First-principles data

We ran r2SCAN+rVV10 with HSE06 band edges on the tetragonal K$_{2}$PdCl$_{4}$ (100)/rhombohedral Bi$_{2}$Se$_{3}$ (0001) heterojunction and found that its valence band offset (K$_{2}$PdCl$_{4}$ relative to Bi$_{2}$Se$_{3}$) is -0.44 eV.